* C12H14MnN4O14 (space group P-1), at 1.5 GPa: hybrid DFT (HSE06) largest spin moment on one atom 4.141 μB
* orthorhombic Fe2Pt2Ni3 intermetallic (space group Cmmm, #65), -0.5% uniaxial strain along [100]: DFT (PBEsol) lattice constant a 3.823 Å, lattice constant b 17.23 Å, lattice constant c 2.595 Å, density 13.17 g/cm³, mean distance to the nearest neighbour 2.426 Å, shortest distance from Pt to its first shell of neighbours 2.526 Å
* tetragonal Ta3Fe2Cu intermetallic (space group P4/mmm, #123): DFT (r2SCAN) volume 14.6 Å³ per atom
* tetragonal CaCoO2 (calcium cobalt oxide) (space group P4/mmm, #123), at 4 GPa: DFT (r2SCAN) magnetic moment 0.54 μB per atom